Computed values

Crystal	Space group	Functional	Total magnetic moment per atom [μB per atom]
Cd3MnTe4	#62	r2SCAN+rVV10	0.00